Computed values

| Crystal | Symmetry | System | Method | Remark | Mean radial shift ⟨Δr⟩ of the defect's first neighbours (negative if inward) [Å] | Largest host-atom relaxation distance [Å] |
|---|---|---|---|---|---|---|
| barium strontium tantalum oxide (Ba3SrTa2O9) | P63/m | neutral Sr antisite on the Ta site, 30-atom cell | r²SCAN | - | 0.379 | 0.722 |
| potassium lithium arsenide (KLi2As) | R-3m | neutral Li vacancy, 52-atom cell | r²SCAN | - | -0.034 | 0.272 |
| hafnium ruthenium iron carbide (HfRu2FeC) | P4/mmm | neutral Ru vacancy, 30-atom cell | r²SCAN | - | -0.244 | 0.246 |
| CdNa2GeSe4 | I-4 | neutral Na antisite on the Cd site, 32-atom cell | GGA-PBEsol | - | 0.080 | 1.288 |
| MoTiSTe3 | P3m1 | neutral S antisite on the Mo site, 54-atom cell | r2SCAN+rVV10 | - | 0.056 | 0.365 |
| Y2MgGeO6 | R-3 | neutral Ge antisite on the Mg site, 40-atom cell | r²SCAN | - | 0.082 | 0.532 |
| BaHg2 intermetallic | Imma | neutral Hg vacancy, 24-atom cell | r²SCAN | - | -0.012 | 0.172 |
| ScIrAu2 intermetallic | P4/mmm | neutral Sc vacancy, 32-atom cell | r²SCAN | - | -0.043 | 0.090 |
| Hf2Fe7 intermetallic | C2/m | neutral Fe vacancy (site 1 of 3), 36-atom cell | GGA-PBEsol | - | -0.055 | 0.087 |
| yttrium iron silicide (Y3Fe4Si4) | I-43m | neutral Y antisite on the Fe site, 33-atom cell | r²SCAN | - | 0.225 | 0.597 |
| zirconium zinc silicide (Zr2ZnSi) | Amm2 | neutral Zr vacancy (next to 3 Si and 4 Zn), 28-atom cell | r²SCAN | - | -0.112 | 0.242 |
| V6CoPd intermetallic | Pm-3 | neutral Pd vacancy, 32-atom cell | r²SCAN | - | -0.060 | 0.062 |
| CoTeBr | Pmmn | neutral Br vacancy, 24-atom cell | rVV10 | - | 0.124 | 0.132 |
| InSbSTe2 | P1 | neutral Te vacancy (site 2 of 4), 30-atom cell | r2SCAN+D3(BJ) | - | -0.123 | 1.235 |
| zincblende aluminium arsenide | F-43m | neutral Al antisite on the As site, 32-atom cell | r²SCAN | - | 0.107 | 0.107 |
| ordered Ga0.625Al0.375As0.125Sb0.875 | Pmm2 | neutral Ga vacancy (site 2 of 3), 32-atom cell | r²SCAN | - | -0.190 | 0.216 |
| lanthanum lead iodide (La2PbI2) | R-3m | neutral I antisite on the Pb site, 35-atom cell | r2SCAN+D3(BJ) | - | 0.134 | 0.145 |
| In2Al3As4Sb | I-4m2 | neutral Al-on-As antisite (site 1 of 2), 30-atom cell | r²SCAN | - | 0.042 | 0.143 |
| In2NAs | P1 | neutral N vacancy (site 2 of 3), 24-atom cell | r²SCAN | - | -0.013 | 0.237 |
| HfSn3SSe7 | P3m1 | neutral Se vacancy (site 4 of 7), 36-atom cell | r2SCAN+D3(BJ) | - | 0.059 | 0.569 |
| B6N3P2As | P3m1 | neutral N vacancy (site 2 of 3), 48-atom cell | r²SCAN | doubtful: the cell, or its vacuum, may be too small for this result | 0.515 | 0.658 |
| iridium rhodium zinc silicide (IrRhZnSi) | F-43m | neutral Zn antisite on the Si site, 64-atom cell | r²SCAN | - | 0.083 | 0.102 |
| Ni2AuIn2 intermetallic | P3m1 | neutral Au vacancy (11-fold site), 30-atom cell | r²SCAN | - | -0.041 | 0.121 |
| FeK2O6I | Fm-3m | neutral O vacancy, 40-atom cell | r²SCAN | not the ground state | 0.085 | 0.270 |
| In2NP | P3m1 | neutral N vacancy (site 3 of 3), 36-atom cell | r²SCAN | - | 0.016 | 0.593 |
| magnesium cadmium zinc oxide (Mg2CdZn3O6) | Pm | neutral Zn vacancy (site 3 of 3), 24-atom cell | r²SCAN | - | 0.228 | 0.297 |
| SnGeTe2 | Cm | neutral Te vacancy (site 6 of 8), 48-atom cell | HSE | - | -0.082 | 0.792 |
| Ag3Al5 intermetallic | P1 | neutral Al vacancy (site 5 of 5), 32-atom cell | r²SCAN | - | -0.033 | 0.075 |
| TiHf5NbC7 | Cm | neutral C vacancy (site 5 of 7), 42-atom cell | r²SCAN | - | 0.092 | 0.098 |
| Sc3Zr5N8 | R-3m | neutral Zr vacancy (site 2 of 3), 32-atom cell | r²SCAN | - | 0.117 | 0.123 |
| radium calcium platinum oxide (Ra2CaPtO6) | Fm-3m | neutral Ra antisite on the Ca site, 40-atom cell | r²SCAN | - | 0.095 | 0.095 |
| AgCa2TeO6 | P1 | neutral Te antisite on the Ca site (site 1 of 2), 30-atom cell | GGA-PBEsol | - | -0.172 | 0.588 |